Computed values

zincite (zinc oxide) by the Wannier-Mott model (on r²SCAN's masses and permittivity) (remark: by the Wannier-Mott model) → calculated binding energy of the exciton that the optical gap counts 0.10 eV
15R-silicon carbide by the Wannier-Mott model (on r²SCAN's masses and permittivity) (remark: by the Wannier-Mott model) → calculated binding energy of the exciton that the optical gap counts 0.08 eV